a V_O complex with 2 N replacing 2 neighboring O, near the a-HfO2/a-In2O3 interface (0.6 Å into the amorphous In2O3 from interface 1) was studied in HSE06 hybrid DFT (remark: one site in one model; one charge is only metastable; includes a wider rearrangement of the stack; this method missed its lab check), where its defect level (0/-1) above EV of a-In2O3 equals 4.02 eV and its defect level (0/-2) above EV of a-In2O3 equals 3.40 eV.